Task: estimate the r2SCAN meta-GGA result for an O atom (bonded to 2 In and 1 Ga; 2.73 Å from the defect) at an O vacancy (charge +2; the missing O was bonded to 1 In and 2 Ga; nearest metals Ga at 1.6 Å, Ga at 2.1 Å, In at 2.3 Å, In at 3.3 Å and Zn at 3.6 Å) in amorphous InGaZnO<sub>4</sub> generated with a cooling rate of 270 K/ps (remark: such values missed their lab check; a learned potential made the glass; includes a lasting rearrangement of the glass).
Answer: ¹⁷O NMR quadrupolar coupling parameter C_Q 3.60 MHz and η (EFG) 0.40